formula; symmetry; theory; result
Ca3Al2Sn3; Pnma; DFT-r2SCAN; ΔHf -0.57 eV atom⁻¹
monoclinic IrNiNa₂O₄; P2/m; r²SCAN+U; "number of 3d electrons per nickel atom in filled states 8.2; occupied Ni 3d band centre relative to the VBM -3.61 eV; number of 5d electrons per iridium atom in filled states 6.8; occupied Ir 5d band centre relative to the VBM -3.36 eV; number of 2p electrons per oxygen atom in filled states 5.1; occupied O 2p band centre relative to the VBM -4.26 eV"
tetragonal RuTa₂Si₂; P4/mbm; DFT-r2SCAN; "Fermi-level density of states g(EF) in the presence of SOC 0.16 per eV per atom; E_coh (SOC) 6.69 eV atom⁻¹"
orthorhombic Ga₈Cu₃Pt₂; Cmmm; DFT-r2SCAN; ΔHf -0.30 eV atom⁻¹
trigonal Zn₂Rb₃CsF₉; P3̄m1; DFT-r2SCAN; magnetization M 0.07 μ_B/atom
Hf4InC2P; P-6m2; DFT-r2SCAN; "L* 74; CIELAB a* 0.00; b* value 5; C*ab 5"
rhombohedral SnHfNi₂O₆; R3; r²SCAN+U; "magnetic Curie temperature 45 K; molecular-field ordering temperature 63 K; Weiss constant θ -66 K; bandwidth of spin-wave excitations 17 meV"
tetragonal AlTiZrSc; P4/nmm; DFT-r2SCAN; "hyperbolic bandwidth 0.00 eV; mean interband ε″ (800–2500 nm) 47"
Ra2CdO2Cl2; C2/m; r²SCAN+rVV10; ΔHf -2.41 eV atom⁻¹
monoclinic Cs₂Ca₂P₆O₁₈·2H₂O; P2₁/c; DFT-r2SCAN; electron effective mass 0.52 m₀
orthorhombic InCu₃La₂; Fmmm; DFT-r2SCAN; "optical absorption per unit volume of a small spherical particle in water between 400 and 700 nm 28 μm²/μm³; optical absorption per unit volume of a small spherical particle in water between 700 and 1350 nm 4.7 μm²/μm³"
orthorhombic NbTaSe₃; Ama2; DFT-HSE06; computed Eg^SOC 0.00 eV
Y3Co4Ga4; I-43m; DFT-r2SCAN; magnetization M 0.00 μ_B/atom
tetragonal Ba₂SbO₄; I4/mmm; DFT-r2SCAN; computed Eg^SOC 0.00 eV
C13H12N4O9S; P-1; r²SCAN+rVV10; ΔHf -0.34 eV atom⁻¹
cubic Cs₃B₁₃H₁₆; P23; DFT-r2SCAN; "nearest-neighbour B–H distance 1.19 Å; nearest-neighbour Cs–H distance 2.82 Å"
Sr3Ag2Zn2; C2/m; DFT-r2SCAN; "optical absorption per unit volume of a small spherical particle in water between 400 and 700 nm 39 μm²/μm³; optical absorption per unit volume of a small spherical particle in water between 700 and 1350 nm 5.9 μm²/μm³"
triclinic C₁₁H₁₄N₂OS; P1̄; DFT-HSE06; "computed minimum direct energy gap 4.23 eV; computed Eg^SOC 4.18 eV"
tetragonal Ni₄MgCa₂Ge₃; P4̄m2; DFT-r2SCAN; ΔHf -0.46 eV atom⁻¹
monoclinic CsBaC₂O₆; C2/c; DFT-r2SCAN; V/N 18.5 Å³/atom
monoclinic TiRb₂Si₆O₁₅; Cc; DFT-r2SCAN; "number of 4p electrons per rubidium atom in filled states 6.0; occupied Rb 4p band centre relative to the VBM -8.48 eV; number of 3d electrons per titanium atom in filled states 1.9; occupied Ti 3d band centre relative to the VBM -3.02 eV; number of 3p electrons per silicon atom in filled states 0.9; occupied Si 3p band centre relative to the VBM -4.73 eV"
monoclinic Al₃Ga₂Zn₂; C2/m; DFT-r2SCAN; "number of 3p electrons per aluminum atom in filled states 2.3; DOS-weighted average of E − EF over occupied Al 3p states -4.70 eV"
monoclinic Cu₂Pd₈Zr; C2/m; DFT-r2SCAN; "real dielectric function ε1(633 nm) -9.1; ε2 at 633 nm 26"
Tl3Sr2UTe6; C2/m; r²SCAN+rVV10; B0 29 GPa
monoclinic ZrRhSr₂O₆; C2/m; DFT-HSE06; "hole effective mass along the heaviest direction 2.9 m₀; hole DOS effective mass 2.6 m₀; Nv at 300 K 1e+20 cm⁻³"
tetragonal Ir₄RhTi₅; P4/mmm; DFT-r2SCAN; "rigidity modulus 82.8 GPa; Young modulus 222 GPa; Poisson's coefficient ν 0.34; crystallographic density Dx 12.4 g/cc; inverse volume compressibility 237 GPa; AU 0.32"
monoclinic Cr₂AgS₄; P2/m; DFT-r2SCAN; magnetization M 0.73 μ_B/atom
Rh2IrSn4; C2/m; DFT-r2SCAN; "real dielectric function ε1(633 nm) 3.5; ε2 at 633 nm 19"
orthorhombic AlPtCe; Pnma; DFT-r2SCAN; "hyperbolic bandwidth 0.00 eV; mean interband ε″ (800–2500 nm) 44"
monoclinic AuLaCaTe₃; P2₁/m; r²SCAN+rVV10; B0 39 GPa
Ti3Pd4Zn4; Immm; DFT-r2SCAN; ρλ product along the least favorable axis 224 ×10⁻¹⁶ Ω m²
TlBi2NpO8; C2/m; r²SCAN + spin-orbit coupling; SOC-corrected r2SCAN band gap 0.11 eV